First-principles data

r²SCAN+rVV10 predicts that an Au monomer on Cu(100) has a distance to the nearest Cu atom (at the easiest hop's saddle) of 2.43 Å, a height above the clean surface's outermost atom (at the easiest hop's saddle) of 2.02 Å, a Bader charge (at the easiest hop's saddle) of -0.37 e and a magnitude of its Hirshfeld spin moment (at the easiest hop's saddle) of 0.00 μB.
optB88-vdW//rev-vdW-DF2 gives CO-precovered Mo(110) (12.5 CO per nm²) with adsorbed H₂ (surface cell area 1.12 nm²) (remark: the same calculation in rev-vdW-DF2 missed its lab check on clean surfaces; it may split as it lands; it binds differently on the clean surface) a change in adsorption energy from the clean surface (positive if weaker) of 0.29 eV.
r²SCAN predicts that an In atom (with a share of the trapped electrons; neighbours O at 2.08, 2.19, 2.29, 2.49 and 2.51 Å; nearest metal Ga at 2.62 Å; 2.97 Å from the defect) at interstitial H (charge -1; as a hydroxyl; nearest metals In at 2.8 Å, In at 2.8 Å, In at 2.9 Å, In at 3.0 Å and In at 3.1 Å) in amorphous In-Ga-Zn oxide (In:Ga:Zn = 2:1:1) (remark: not checked against measurements; a learned potential made the glass; it may ionize in a larger cell; metals trap two of the electrons, and in HSE06 such forms are almost never as stable as charge +1; includes a lasting rearrangement of the glass; without the cell's charged background, about 0.2 eV higher per unit of positive charge; with the core hole its sign may differ) has an initial-state In 1s binding-energy shift (relative to its element's mean in the defect-free film) of -0.01 eV and an initial-state In 1s binding-energy shift (relative to the same atom without the defect) of 0.14 eV.
HSE06-D3(BJ)//r²SCAN+rVV10 predicts that the reaction GeCl2(g) + H* → GeHCl2* (insertion in a surface bond) at a surface Ge atom next to Ge on H/Si(001)-(2×1) surface (2.36 nm² supercell) (remark: not checked against measurements) has an adsorption energy before reaction (negative if bound) of -0.77 eV and a reaction energy (from the separated reactants to the product) of -1.29 eV.
HSE06-D3//r²SCAN+rVV10 predicts that RuCp2 adsorbed on fluorinated wurtzite ZnO(10-10), with 11.9 F per nm² (coverage 0.75 × 10¹⁴ cm⁻², molecular state) (remark: not checked against measurements; the surface is metastable, as it has a lower form; a bond of the surface opens) has an adsorption energy (negative if bound) of -1.15 eV.
r²SCAN+rVV10 gives the etch step (*Si)2(*SiF)SiF → the surface without it + SiF2(g) (SiF2 leaving, with its neighbour's F; once the site has reacted with 1 F2) on bare Si(100), with buckled dimers (p(2×2)) (1.18 nm² cell) (remark: this method missed its lab check on barriers; for the first to leave a perfect terrace; it's only for a move to another site; other bonds change too; the saddle may be that of another motion) an overall barrier (largest rise from any state to a later one, desorption included) of 4.77 eV.
PBEsol on r²SCAN+rVV10 geometries gives an unsupported 5-cation-layer Hf₀.₅Zr₀.₅O₂ (101) slab cleaved from the tetragonal P42/nmc phase (orientation given in the axes of a 3.6 × 3.6 × 5.2 Å cell, Hf planes alternating with Zr planes, 1 H₂O per surface, in-plane cell area 45 Å²) (remark: not checked against measurements; sensitive to the arrangement of H) a magnitude of the difference between its faces' vacuum levels of 0.04 eV.
HSE06 predicts that a substitutional iron impurity at the silicon site in α-silicon nitride (Wyckoff position 6c, coordinated by 4 N at an average distance of 1.74 Å) (remark: this method missed its lab check on levels) has a zero phonon line (hole capture at charge -2) of 3.98 eV, a relaxation energy (hole capture at charge -2) of 0.64 eV, a mean phonon energy (hole capture at charge -2) of 110 meV, a lower bound on the Huang Rhys factor (hole capture at charge -2) of 5.8, a classical barrier to nonradiative capture (hole capture at charge -2) of 4.38 eV and an emission peak if radiative (hole capture at charge -2) of 3.34 eV.
r²SCAN predicts that a substitutional technetium impurity in cubic diamond (carbon) (most stable configuration of each charge state) has a transition level above valence band (+1/0) of 0.82 eV, a pressure coefficient of the transition level's height above the valence band (+1/0) of -1 meV/GPa and a pressure coefficient of the transition level's depth below the conduction band (+1/0) of 6 meV/GPa.
LDA predicts that TiO₂ in the rutile structure (single-domain (111) film, 25% of the misfit to WO₂ accommodated elastically, C2/c structure, referred to ideal rutile axes a ≤ b, 0 K, constant-strain conditions) (remark: the same calculation in r2SCAN+rVV10 missed its lab check; undoped rutile TiO2 comes out much too soft) has a permittivity between fields of ±1 MV/cm (normal to the film) of 215, a polarization induced by 1 MV/cm (normal to the film) of 18.97 μC/cm² and an energy density stored at 1 MV/cm (normal to the film) of 9.13 J/cm³.
r²SCAN with semicore states predicts that an O atom (bonded to 1 In, 1 Ga and 1 Zn at 1.81 to 2.04 Å) in amorphous InGaZnO4 (cooled at 3 K/ps) (defect-free, quenched sample 2) (remark: such values missed their lab check; a learned potential made the glass) has a quadrupole coupling C_Q of ¹⁷O of 5.85 MHz.
LAK with a full core hole on r²SCAN geometries gives an O atom (neighbours Zn at 1.88 Å (which has 4 O), Zn at 2.07 Å (5 O), Zn at 2.14 Å (4 O), In at 2.22 Å (5 O)) in indium zinc oxide (amorphous, 1 In per 3 Zn) (quenched structure 1, no defects, broadening of 1 eV, energy axis shifted so the ZnO peak matches experiment) (remark: not checked against measurements; a learned potential made the glass) a peak cross-section of the O K-edge absorption (1st of 3 peaks) of 0.89 Mb, a peak cross-section of the O K-edge absorption (2nd of 3 peaks) of 0.71 Mb and a peak cross-section of the O K-edge absorption (3rd of 3 peaks) of 0.65 Mb.
CCSD(T)//PBE0-D3(BJ) predicts that the gas-phase reaction HfEt(OMe)3 → HfEt(OMe)2 + OMe (remark: not checked against measurements) has a bond dissociation enthalpy at 298 K of 527.3 kJ/mol.
RPBE//rev-vdW-DF2 predicts that the reaction Rh(cod)* → Rh* + cod* on Rh(211) (cod: 1,5-cyclooctadiene) (remark: DFT didn't follow the whole path) has an activation barrier from the adsorbed reactant of 1.62 eV.
r²SCAN predicts that a freestanding (111) thin film (t = 3.07 nm) of cobalt disilicide [Fm3̄m] (atomic layers: 30, termination: Si on Co (both surfaces), as-cut outer layer spacing: 0.77 Å, adsorbate: N (ordered, top surface, 8.2 atoms/nm²), temperature: 300 K, current direction: [101̄], projection: atomic spheres) (remark: the adsorbed layer is unstable against desorbing as molecules) has a share of the ballistic conductance (layer 6 from the top, Si) of 1.0 %, a share of the ballistic conductance (layer 7 from the top, Si) of 1.0 %, a share of the ballistic conductance (layer 8 from the top, Co) of 7.4 %, a share of the ballistic conductance (layer 9 from the top, Si) of 1.0 %, a share of the ballistic conductance (layer 10 from the top, Si) of 1.0 % and a share of the ballistic conductance (layer 11 from the top, Co) of 7.3 %.
PBE0-D3(BJ) predicts that gaseous TaHBr4 has a dipole moment of 0.58 D, a HOMO energy of -8.03 eV, a computed HOMO-LUMO gap of 4.70 eV, a zero-point energy of 29.2 kJ/mol, a standard entropy at 298 K of 418 J/(mol K) and a harmonic wavenumber of the strongest infrared band of 269 cm-1.
HSE06 on r²SCAN+rVV10 geometries gives a free-standing (101) film of 8 cation layers cut from polar orthorhombic (Pca21) ZrO2 (polar axis c, with 1 × (O²⁻ added on the positive face and O²⁻ taken off on the negative face) per 37 Å² cell) (remark: this method missed its lab check; the k-mesh can miss a band edge) an ionisation energy (from the bulk band edge, polarization's positive face) of 7.44 eV and an ionisation energy (from the bulk band edge, polarization's negative face) of 6.10 eV.
DD-PBE0 predicts that an O vacancy holding one H in amorphous Ga-Zn oxide (Ga:Zn = 1:5) (mean over sites) (remark: a learned potential made the glass; not checked against measurements; some of its traps are shallow in r2SCAN, and may ionise in a larger cell) has a transition level below conduction band (+1/-1) of -0.13 eV and a transition level below conduction band (+1/-1, after any downhill hop at each charge) of -0.19 eV.
ωB97M-V//ωB97X-D3(BJ) gives the gas-phase dissociation SbH2(NEtMe)⁻ → SbH(NEtMe) + H⁻ (remark: not checked against measurements; the ion is at best metastable) a dissociation energy at 0 K of 1.62 eV.
transition-state theory on r²SCAN+rVV10 predicts that the reaction [C2H3O2]* + Ta(NMe2)5 → NMe2* + [C2H3O2]Ta(NMe2)4 (Ta(NMe2)5 = pentakis(dimethylamido)tantalum) at a full inhibitor layer of acetic acid (bound by AcOH + OH* → C2H3O2* + H2O; 3.4 per nm²), less one molecule per cell, on amorphous SiO₂ surface with an OH density of 4.1 nm⁻² (surface cell area 1.45 nm², p = 10 Pa) (remark: not checked against measurements; an unconfirmed saddle; one patch of a glass that a learned potential made; the separated products may be too high; the slab has a lower form; with estimated vibrations) has a log10 of the net rate per site in s⁻¹, ignoring competing reactions (150 °C) of -11.1, a log10 of the net rate per site in s⁻¹, ignoring competing reactions (250 °C) of -9.5 and a log10 of the net rate per site in s⁻¹, ignoring competing reactions (350 °C) of -8.5.
scalar-relativistic LDA gives a neutral I atom interacting with a neutral Pt atom in vacuum (pair energy minus the sum of the isolated-atom energies, lowest state found) (remark: not checked against measurements) an interaction energy (0.4 Å apart) of 8781.4 eV, an interaction energy (0.45 Å apart) of 6118.2 eV, an interaction energy (0.5 Å apart) of 4416.9 eV, an interaction energy (0.6 Å apart) of 2466.3 eV, an interaction energy (0.7 Å apart) of 1421.7 eV and an interaction energy (0.8 Å apart) of 845.9 eV.
HSE06 on r²SCAN+rVV10 geometries predicts that layered hexagonal AlN co-doped with 4.17 cat% Mg and 2.08 cat% V, held flat (zero external stress, random alloy modelled by one Al₄₅Mg₂VN₄₈ SQS) (remark: not checked against measurements) has an energy relative to the wurtzite phase of 185.9 meV per formula unit.
r²SCAN+rVV10 predicts that monoclinic HfO₂ of space group P21/c doped with Al (12.5% of cation sites) and Si (6.25% of cation sites), compensated by vacancies on 3.12% of O sites (zero external stress, random alloy modelled by one Hf₂₆Al₄Si₂O₆₂ SQS) (remark: not checked against measurements) has a computed band gap (counting any defect levels) of 4.7 eV.
PBE0-D3(BJ) on r²SCAN+rVV10 geometries predicts that one N2 molecule in Al₂SiO₅ glass (diffusion bottleneck of a single cell, in an Al3Si3O6 ring, centered 1.59 Å from the closest atom of the guest-free glass, closest contact d(N–O) = 2.37 Å) (remark: not checked against measurements; a learned potential made the glass; bonds of the glass change) has a barrier to permeation (highest point of the easiest path through the glass, relative to the free gas) of 2.47 eV and a barrier to diffusion (highest point of the easiest path through the glass, relative to the lowest site) of 2.79 eV.
r²SCAN+rVV10 gives the reaction MoCl5 → MoCl4* + Cl* at a full inhibitor layer of acetylacetone (enol) (bound by Hacac → C5H7O2* + ½ H2; 3.4 per nm²) on clean TiN(100) surface (1.78 nm² supercell) (remark: not checked against measurements; the adsorbed precursor is ionized, so this holds only at about one per cell) an activation barrier (from the adsorbed state) of 1.01 eV.
r²SCAN predicts that manganese impurity atoms dissolved in titanium carbide [Fm3̄m] (rich conditions defined by equilibrium with the elemental solids or by vacancy formation energies falling to zero, other intermetallic or compound phases disregarded) (remark: not checked against measurements) has an equilibrium activation energy of diffusion as an interstitial, from its most stable site (Ti-rich) of 5.87 eV and an equilibrium activation energy of diffusion as an interstitial, from its most stable site (C-rich) of 6.67 eV.
r²SCAN predicts that an interstitial O2 molecule in amorphous Ga-Zn oxide (Ga:Zn = 1:1) (charge -1, as a superoxide ion, with O bonded to Ga at 2.14 Å, and O bonded to Ga at 2.14 Å) (remark: a learned potential made the glass) has a O-O bond length of 1.322 Å, a highest harmonic wavenumber of the defect's atoms, with the host held of 1184 cm-1 and a mean Bader charge of that O of -0.42 e.
r²SCAN+rVV10 gives the reaction O-[C10H23Si]* + MoCl5 → O-MoCl4* + [C10H23Si]Cl at a full inhibitor layer of (dimethylamino)dimethyl(octyl)silane (bound by SiMe2(nOct)(NMe2) + H* → SiC10H23* + C2H7N; 2.7 per nm²), less one molecule per cell, on amorphous Al₂O₃ surface with an OH density of 7.2 nm⁻² (1.11 nm² supercell) (remark: not checked against measurements; energies may be too low, as the slab itself rearranged; one patch of a glass that a learned potential made; the separated products may be too high; the slab has a lower form) a reaction energy (from the separated reactants to the separated products) of -0.50 eV.
LAK on r²SCAN geometries gives a Zn atom (bonded to 4 O; 2.60 Å from the defect) at interstitial H (charge +1; as a hydroxyl; nearest metals Zn at 2.3 Å, In at 2.5 Å, Zn at 2.6 Å, In at 2.6 Å and In at 2.8 Å) in amorphous indium gallium zinc oxide with an atomic ratio of In:Ga:Zn = 2:2:1 (remark: such values missed their lab check; a learned potential made the glass) a quadrupole coupling C_Q of ⁶⁷Zn of 28.6 MHz.
LDA predicts that wurtzite GaN with Zn on 8.33% of the cation sites and Hf on 8.33% of the cation sites ((0001) film at -2% biaxial strain, one quasi-random Ga40Zn4Hf4N48 cell, single domain) (remark: not checked against measurements) has an elastic constant C11 of 359 GPa, an elastic constant C12 of 168 GPa, an elastic constant C13 of 123 GPa, an elastic constant C33 of 385 GPa and an elastic constant C44 of 78 GPa.
ωB97M-V/SMD//B3LYP-D4 predicts that the aqueous oxidation of the Ge-H bond of GeH(GeH3)2-H (a cluster model of germanium) by H2O2 with H3O⁺ (microsolvated by 3 additional waters, 1 M etchant with its components preassociated, oxidation in a single step) (remark: this method missed its lab check) has a Gibbs energy of the reactant complex relative to the separated reactants (25 °C) of 22.2 kJ/mol, a Gibbs energy of the transition state relative to the separated reactants (Ge-O forms, H-O forms, Ge-H breaks, O-O breaks and H transfer, 25 °C) of 123.7 kJ/mol and a Gibbs energy of the product complex relative to the separated reactants (25 °C) of -355.7 kJ/mol.
HSE06 predicts that missing O atom near the interface of an Al₂O₃ film on GaN(0001) (interface 1 between GaN (Ga face, (0001)) and amorphous Al₂O₃, 3.6 Å into the Al₂O₃, 3 Al nearest neighbours) (remark: one site in one model) has a net spin moment (charge state +2) of 0.00 μB and a shortest distance across the vacancy, Al-Al (charge state +2) of 3.50 Å.